| Formula | System | Theory | Remark | Enthalpy at 298 K relative to the separated reactants [kJ/mol] |
|---|---|---|---|---|
| pre-reactive complex for the oxidative addition reaction RuH2(PF3)3 + CH3OH → RuH3(CH3O)(PF3)3 in the gas phase | 2S+1 = 1 | PW6B95-D3(BJ)//ωB97X-D3(BJ) | not checked against measurements | -76.3 |
| product complex of the gas-phase abstraction Al(N(CH3)2)3 + O → Al(CH3NCH2)(N(CH3)2)2 + OH | triplet electronic state | ωB97M-V//ωB97X-D3(BJ) | not checked against measurements | -339.4 |
| the product complex of the gas-phase ligand exchange Ir(Me-amd)(CO)2 + Al(CH3)3 → Ir(CH3)(CO)2 + Al(Me-amd)(CH3)2 | singlet; Me-amd: N,N'-dimethylacetamidinate | PBE0-D3(BJ)//ωB97X-D3(BJ) | not checked against measurements | -171.9 |
| the product complex of the gas-phase ligand exchange WH(O)F3 + AlH3 → WH2(O)F2 + AlH2F | singlet | PBE0-D3(BJ)//ωB97X-D3(BJ) (ωB97X-V for some structures) | not checked against measurements | -231.2 |
| reactant complex of the gas-phase protolysis Al(CH3CH(CH3)O)(CH3)2 + CH3OH → Al(CH3CH(CH3)O)(CH3O)(CH3) + CH4 | 2S+1 = 1 | r2SCAN-D4//ωB97X-D3(BJ) | not checked against measurements | -85.7 |
| reactant complex of the oxygen-transfer reaction NiCl2 + N2O → NiOCl2 + N2 in the gas phase | triplet electronic state | PBE0-D3(BJ)//ωB97X-D3(BJ) | not checked against measurements | -24.6 |
| gas-phase ZrH2Cl2···BH3 adduct formed prior to ligand exchange to ZrH3Cl and BH2Cl | 2S+1 = 1 | r2SCAN-D4//ωB97X-D3(BJ) | not checked against measurements | -246.5 |
| protonolysis intermediate (PtF6 + CH3SH → Pt(CH3S)F5 + HF, gas phase) | triplet, whose only reacting bonds are the old Pt-F and the new H-F | r2SCAN-D4//ωB97X-D3(BJ) | not checked against measurements; strong spin-orbit coupling is left out | -172.2 |
| gas-phase ZnCl2···SiH(CH3)3 adduct formed prior to ligand exchange to ZnHCl and SiCl(CH3)3 | 2S+1 = 1 | r2SCAN-D4//ωB97X-D3(BJ) | not checked against measurements | -40.5 |
| precursor complex for the gas-phase InCl3 + GeH2 → In(GeH2Cl)Cl2 insertion | 2S+1 = 1 | PBE0-D3(BJ)//ωB97X-D3(BJ) | not checked against measurements | -129.7 |
| product complex of the gas-phase protolysis Ru(Me-amd)2(CO)2 + HI → Ru(Me-amd)I(CO)2 + HMe-amd | singlet; HMe-amd: N,N'-dimethylacetamidine, Me-amd: N,N'-dimethylacetamidinate | r2SCAN-D4//ωB97X-D3(BJ) | not checked against measurements | -145.5 |
| product complex for the gas-phase protonolysis reaction PtF6 + HCl → PtClF5 + HF | triplet electronic state | PW6B95-D3(BJ)//ωB97X-D3(BJ) | not checked against measurements; strong spin-orbit coupling is left out | -109.0 |
| entrance-channel complex of the gas-phase PtF6 + PH3 → Pt(PH2)F5 + HF protolysis | triplet electronic state | PBE0-D3(BJ)//ωB97X-D3(BJ) | not checked against measurements; strong spin-orbit coupling is left out | -168.3 |
| post-reactive complex for HfHI3 + SiH4 → HfH2I2 + SiH3I (ligand exchange, gas phase) | 2S+1 = 1 | ωB97M-V//ωB97X-D3(BJ) | not checked against measurements | 82.4 |
| the reactant complex of the gas-phase protolysis MoO2I2 + (CH3)2NNH2 → MoO2(CH3N(CH3)NH)I + HI | singlet | r2SCAN-D4//ωB97X-D3(BJ) | not checked against measurements | -71.7 |
| reactant complex of the gas-phase protolysis YCp3 + N2H4 → Y(NH2NH)Cp2 + CpH | 2S+1 = 1 | ωB97M-V//ωB97X-D3(BJ) | not checked against measurements | -84.8 |
| post-reactive complex for IrF6 + In(CH3)3 → Ir(CH3)F5 + In(CH3)2F (ligand exchange, gas phase) | 2S + 1 = 4 | ωB97M-V//ωB97X-D3(BJ) | not checked against measurements; strong spin-orbit coupling is left out | -349.9 |
| reactant complex of the gas-phase ligand exchange Co(acac)2 + AlH(CH3)2 → CoH(acac) + Al(acac)(CH3)2 | quartet; acac: acetylacetonate | r2SCAN-D4//ωB97X-D3(BJ) | not checked against measurements | -97.6 |
| entrance-channel complex of the gas-phase WO(OH)2F2 + H2O → WO(OH)3F + HF protolysis | 2S+1 = 1 | PBE0-D3(BJ)//ωB97X-D3(BJ) | not checked against measurements | -56.8 |
| post-reactive complex for Sn(C2H5)Cl3 + Zn(C2H5)2 → Sn(C2H5)2Cl2 + Zn(C2H5)Cl (ligand exchange, gas phase) | 2S+1 = 1 | ωB97M-V//ωB97X-D3(BJ) | not checked against measurements | -132.7 |
| pre-reaction complex for the gas-phase abstraction reaction Ga(CH3)3 + O → Ga(CH2)(CH3)2 + OH | triplet electronic state | r2SCAN-D4//ωB97X-D3(BJ) | not checked against measurements | -153.6 |
| intermediate minimum on the potential energy surface for the gas-phase ligand exchange MoHCl4 + BH3 → MoH2Cl3 + BH2Cl | doublet, with both the old and the new bonds, off the path | PBE0-D3(BJ)//ωB97X-D3(BJ) (ωB97X-V for some structures) | not checked against measurements | -99.9 |
| pre-reactive complex for the oxidative addition reaction CoCl2 + SiH2Cl2 → CoH(SiHCl2)Cl2 in the gas phase | 2S + 1 = 4 | ωB97M-V//ωB97X-D3(BJ) | not checked against measurements | -37.2 |
| intermediate in the insertion reaction MoO2Cl2 + GeH2 → MoO2(GeH2Cl)Cl in the gas phase | singlet state, after bond formation but before bond cleavage | ωB97M-V//ωB97X-D3(BJ) | not checked against measurements | -127.5 |